Simulation summary

According to a collision-limit estimate on ωB97M-V//PBE0-D3(BJ), the gas-phase reaction Zn(acac)2(NMe3) → Zn(acac)2 + NMe3 (acac: acetylacetonato) (remark: not checked against measurements) has a log10 of an upper bound on the high-pressure rate constant in s⁻¹ at 200 °C of 11.7 and a log10 of an upper bound on the high-pressure rate constant in s⁻¹ at 300 °C of 12.8. At the a collision-limit estimate on PBE0-D3(BJ) level, the gas-phase reaction IrI → Ir + I (remark: not checked against measurements; spin-orbit coupling is treated only roughly) shows a log10 of an upper bound on the high-pressure rate constant in s⁻¹ at 200 °C of -13.4, a log10 of an upper bound on the high-pressure rate constant in s⁻¹ at 300 °C of -8.5 and a log10 of an upper bound on the high-pressure rate constant in s⁻¹ at 400 °C of -5.1. According to a collision-limit estimate on ωB97M-V//PBE0-D3(BJ), the gas-phase reaction CH2Br2 → CH2Br + Br (remark: not checked against measurements) has a log10 of an upper bound on the high-pressure rate constant in s⁻¹ at 200 °C of -11.9, a log10 of an upper bound on the high-pressure rate constant in s⁻¹ at 300 °C of -6.8 and a log10 of an upper bound on the high-pressure rate constant in s⁻¹ at 400 °C of -3.3. According to a collision-limit estimate on PBE0-D3(BJ), the gas-phase reaction [SnCl2]2 → 2 SnCl2 (remark: not checked against measurements) has a log10 of an upper bound on the high-pressure rate constant in s⁻¹ at 200 °C of 6.1, a log10 of an upper bound on the high-pressure rate constant in s⁻¹ at 300 °C of 8.3 and a log10 of an upper bound on the high-pressure rate constant in s⁻¹ at 400 °C of 9.8. At the a collision-limit estimate on ωB97M-V//PBE0-D3(BJ) level, the gas-phase reaction TiCpCl3 → TiCpCl2 + Cl (remark: not checked against measurements) shows a log10 of an upper bound on the high-pressure rate constant in s⁻¹ at 200 °C of -18.1, a log10 of an upper bound on the high-pressure rate constant in s⁻¹ at 300 °C of -11.8 and a log10 of an upper bound on the high-pressure rate constant in s⁻¹ at 400 °C of -7.4. At the a collision-limit estimate on r2SCAN-D4//PBE0-D3(BJ) level, the gas-phase reaction Zn(C5Me5)2 → Zn(C5Me5) + C5Me5 (remark: not checked against measurements) shows a log10 of an upper bound on the high-pressure rate constant in s⁻¹ at 200 °C of -3.1, a log10 of an upper bound on the high-pressure rate constant in s⁻¹ at 300 °C of 1.1 and a log10 of an upper bound on the high-pressure rate constant in s⁻¹ at 400 °C of 4.0. At the a collision-limit estimate on r2SCAN-D4//PBE0-D3(BJ) level, the gas-phase reaction Cr(guan)3 → Cr(guan)2 + guan (guan: N,N'-diisopropyl-2-dimethylamidoguanidinato) (remark: not checked against measurements) shows a log10 of an upper bound on the high-pressure rate constant in s⁻¹ at 200 °C of -5.7, a log10 of an upper bound on the high-pressure rate constant in s⁻¹ at 300 °C of -0.8 and a log10 of an upper bound on the high-pressure rate constant in s⁻¹ at 400 °C of 2.6. According to a collision-limit estimate on r2SCAN-D4//PBE0-D3(BJ), the gas-phase reaction NbF4(OH) → NbF4 + OH (remark: not checked against measurements) has a log10 of an upper bound on the high-pressure rate constant in s⁻¹ at 200 °C of -29.3, a log10 of an upper bound on the high-pressure rate constant in s⁻¹ at 300 °C of -21.1 and a log10 of an upper bound on the high-pressure rate constant in s⁻¹ at 400 °C of -15.3. At the a collision-limit estimate on ωB97M(2)//PBE0-D3(BJ) level, the gas-phase reaction SnCl2(C2H4) → SnCl2 + C2H4 (remark: not checked against measurements; a ligand is only loosely held; at the collision or kT/h limit) shows a log10 of an upper bound on the high-pressure rate constant in s⁻¹ at 200 °C of 13.0. According to a collision-limit estimate on r2SCAN-D4//PBE0-D3(BJ), the gas-phase reaction Zr(OMe)3(OiPr) → Zr(OMe)3 + OiPr (remark: not checked against measurements) has a log10 of an upper bound on the high-pressure rate constant in s⁻¹ at 200 °C of -30.1, a log10 of an upper bound on the high-pressure rate constant in s⁻¹ at 300 °C of -21.3 and a log10 of an upper bound on the high-pressure rate constant in s⁻¹ at 400 °C of -15.1. According to a collision-limit estimate on CCSD(T)//PBE0-D3(BJ), the gas-phase reaction AuMe(NCMe) → AuMe + MeCN (NCMe: acetonitrile) (remark: not checked against measurements) has a log10 of an upper bound on the high-pressure rate constant in s⁻¹ at 200 °C of 5.9, a log10 of an upper bound on the high-pressure rate constant in s⁻¹ at 300 °C of 7.9 and a log10 of an upper bound on the high-pressure rate constant in s⁻¹ at 400 °C of 9.2. According to a collision-limit estimate on CCSD(T)//PBE0-D3(BJ), the gas-phase reaction [GaH]2 → 2 GaH (remark: not checked against measurements) has a log10 of an upper bound on the high-pressure rate constant in s⁻¹ at 200 °C of 3.5, a log10 of an upper bound on the high-pressure rate constant in s⁻¹ at 300 °C of 5.6 and a log10 of an upper bound on the high-pressure rate constant in s⁻¹ at 400 °C of 7.1. At the a collision-limit estimate on ωB97M-V//PBE0-D3(BJ) level, the gas-phase reaction Zr(NCO)(NMe2)3 → Zr(NMe2)3 + NCO (remark: not checked against measurements) shows a log10 of an upper bound on the high-pressure rate constant in s⁻¹ at 200 °C of -39.7, a log10 of an upper bound on the high-pressure rate constant in s⁻¹ at 300 °C of -29.5 and a log10 of an upper bound on the high-pressure rate constant in s⁻¹ at 400 °C of -22.3. According to a collision-limit estimate on PBE0-D3(BJ), the gas-phase reaction ZnEt2 → ZnEt + Et (remark: not checked against measurements) has a log10 of an upper bound on the high-pressure rate constant in s⁻¹ at 200 °C of -9.3, a log10 of an upper bound on the high-pressure rate constant in s⁻¹ at 300 °C of -4.3 and a log10 of an upper bound on the high-pressure rate constant in s⁻¹ at 400 °C of -0.8. At the a collision-limit estimate on ωB97M(2)//PBE0-D3(BJ) level, the gas-phase reaction Ni(MeCp)(allyl) → Ni(MeCp) + allyl (remark: not checked against measurements; far from the other functionals) shows a log10 of an upper bound on the high-pressure rate constant in s⁻¹ at 200 °C of -26.4, a log10 of an upper bound on the high-pressure rate constant in s⁻¹ at 300 °C of -18.3 and a log10 of an upper bound on the high-pressure rate constant in s⁻¹ at 400 °C of -12.6. At the a collision-limit estimate on CCSD(T)//PBE0-D3(BJ) level, the gas-phase reaction SeH(OMe) → SeH + OMe (remark: not checked against measurements) shows a log10 of an upper bound on the high-pressure rate constant in s⁻¹ at 200 °C of -6.4, a log10 of an upper bound on the high-pressure rate constant in s⁻¹ at 300 °C of -2.3 and a log10 of an upper bound on the high-pressure rate constant in s⁻¹ at 400 °C of 0.5.